Computed values

NbO₂, two-dimensional (2D) nanosheet, uniaxial Δa/a0 = -0.8%, with a the shortest lattice vector by PBEsol (remark: doubtful: the cells may differ in a second way, such as a distortion that only some of them made, so their differences needn't come from the stated change) => E_vac − EF 7.01 eV
KGaSSe, two-dimensional (2D) nanosheet by PBEsol (remark: doubtful) => E_vac − EF 5.80 eV